Crystal	System	Functional	Bader charge of the Cd atom (in the top atomic layer) [e]	Bader charge of the Cd atom (in the second atomic layer) [e]	Bader charge of the Cd atom (in the third atomic layer) [e]	Bader charge of the Cd atom (in the fourth atomic layer) [e]	Bader charge of the Cd atom (in the sixth atomic layer) [e]
clean InP (110)	neutral Cd atom on In's site, 1.47 nm² surface cell	r2SCAN+rVV10	0.58	0.60	0.62	0.63	0.63